Simulation summary

| compound | symmetry | method | C_abs/V of a small sphere in water (400–700 nm) [μm²/μm³] | C_abs/V of a small sphere in water (700–1350 nm) [μm²/μm³] |
|---|---|---|---|---|
| Rh₇La₄Sb₆ | Im-3m, #229 | DFT-r2SCAN | 16 | 6.0 |
| Sn₂In₂BaLi₂ | R-3m, #166 | DFT-r2SCAN | 10 | 2.9 |
| TiSrAsF | P4/nmm, #129 | DFT-r2SCAN | 13 | 3.8 |
| HfCu₂Si | Cmcm, #63 | DFT-r2SCAN | 13 | 4.3 |
| PdZr₂Ge₂ | C2/m, #12 | DFT-r2SCAN | 14 | 5.0 |
| SrCo2P4 | I4/mmm | DFT-r2SCAN | 15 | 9.4 |
| Sn₄La₁₀O₃ | I4/mmm, #139 | DFT-r2SCAN | 20 | 8.7 |
| Pd₂Ni₂ZrHf₂P₄ | Pm, #6 | DFT-r2SCAN | 13 | 3.8 |
| Pt₄CaGe₂ | P4₂/mnm, #136 | DFT-r2SCAN | 17 | 5.2 |
| Ba2Au4Ga3Sb | P-4m2 | DFT-r2SCAN | 21 | 5.2 |
| MnNiCuGa | F-43m | DFT-r2SCAN | 19 | 8.0 |
| Ti₃CuSr₄O₁₂ | Im-3m, #229 | DFT-r2SCAN | 7.6 | 11 |
| BiSn₂Au | R3m, #160 | r2SCAN+rVV10 | 11 | 2.1 |
| Ag₃SrGe₂ | C2/m, #12 | DFT-r2SCAN | 23 | 8.2 |
| LaIrPt | Imma | DFT-r2SCAN | 13 | 3.1 |
| SnCuSc | P6₃mc, #186 | DFT-r2SCAN | 13 | 2.8 |